Computed values

Formula	Symmetry	Method	Remark	Mixing energy relative to LuScCu$_2$O$_2$Se$_2$ and LuScCu$_2$O$_2$S$_2$ in the P4mm structure [meV atom⁻¹]
Lu$_2$Sc$_2$Cu$_4$O$_4$SeS$_3$	I4mm	optB88-vdW	doubtful: it includes the strain energy of another functional's geometry	4.425